Q: What does r2SCAN with a full core hole give for an O atom (neighbours Ga at 1.85 Å (which has 5 O), Zn at 2.08 Å (4 O), In at 2.16 Å (6 O), In at 2.19 Å (6 O)) in amorphous InGaZnO4 generated with a cooling rate of 3 K/ps (undefected host, quenched structure no. 4, broadening width 1 eV, energies corrected to reproduce the experimental peak in ZnO) (remark: not checked against measurements; a learned potential made the glass)?
A: The peak cross-section of the O K-edge absorption (1st of 3 peaks) is 1.28 Mb, the peak cross-section of the O K-edge absorption (2nd of 3 peaks) is 0.76 Mb and the peak cross-section of the O K-edge absorption (3rd of 3 peaks) is 0.42 Mb.